Calculated properties

Formula & Symmetry & Theory & Result \\
\hline
KInGa2Cl8 & P-3m1 & r²SCAN+rVV10 & hole mass (in the ab plane) 4.5 m_e; hole mass (along c) 9.7 m_e \\
γ-TaON & - & DFT-r2SCAN & hole mass (along b) 1.3 m_e; hole mass (at 2° from c) 2.4 m_e; hole mass (at 2° from the normal to the bc plane) 10 m_e \\
La$_{3}$AuGeS$_{7}$ & P6$_{3}$ & DFT-r2SCAN & hole mass (in the ab plane) 4.0 m_e; hole mass (along c) 0.43 m_e \\
KSnPS$_{4}$ & P2$_{1}$/c & DFT-r2SCAN & hole mass (at 25° from the normal to the ab plane) 0.83 m_e; hole mass (at 7° from [10−1]) 3.6 m_e; hole mass (along b) 5.0 m_e \\
CrSiF$_{6}$·4H$_{2}$O & P2$_{1}$/c & r²SCAN+U+rVV10 & hole mass (at 15° from the normal to the ab plane) 27 m_e \\
C$_{22}$H$_{26}$Br$_{2}$CuN$_{2}$O$_{4}$ & P-1 & r²SCAN+rVV10 & hole mass (at 15° from [1−11]) 6.1 m_e; hole mass (at 7° from [1−1−1]) 18 m_e; hole mass (at 21° from [110]) 27 m_e \\
CsGaCr2O8 & C2/m & DFT-r2SCAN & hole mass (along b) 1.5 m_e; hole mass (at 9° from a) 7.5 m_e; hole mass (at 9° from the normal to the ab plane) 41 m_e \\
Na$_{2}$CdUCl$_{8}$ & P2/m & r²SCAN+U & hole mass (at 3° from c) 16 m_e; hole mass (at 3° from the normal to the bc plane) 40 m_e \\
Ca$_{4}$SbAsBr$_{2}$ & P2/m & r²SCAN+rVV10 & hole mass (along b) 0.31 m_e; hole mass (at 16° from the normal to the bc plane) 3.5 m_e; hole mass (at 16° from c) 4.7 m_e \\
Cs2PdI2Cl2 & Pmm2 & r²SCAN+rVV10 & hole mass (along a) 1.8 m_e; hole mass (along b) 5.0 m_e; hole mass (along c) 10 m_e \\
BaFeMo$_{2}$O$_{8}$ & C2/m & r²SCAN+U & hole mass (at 10° from a) 18 m_e; hole mass (along b) 25 m_e \\
CeBi2NpO8 & P-1 & DFT-r2SCAN & hole mass (at 7° from b) 1.5 m_e; hole mass (at 23° from the normal to the bc plane) 3.0 m_e; hole mass (at 5° from [101]) 7.0 m_e \\
BaLaCuTe$_{2}$Se & Cmcm & r²SCAN+rVV10 & hole mass (along a) 0.48 m_e; hole mass (along b) 0.79 m_e; hole mass (along c) 2.1 m_e \\
Ba2MnAlS5 & Cmc21 & r²SCAN+rVV10 & hole mass (along a) 0.72 m_e; hole mass (along c) 30 m_e \\
Zn$_{3}$PBr$_{2}$F & Pm & r²SCAN+rVV10 & hole mass (along b) 0.18 m_e; hole mass (at 2° from [10−1]) 2.2 m_e; hole mass (at 6° from [101]) 2.9 m_e \\
Ba$_{3}$SrRe$_{2}$N$_{6}$ & P-3m1 & DFT-r2SCAN & hole mass (in the ab plane) 3.3 m_e; hole mass (along c) 0.96 m_e \\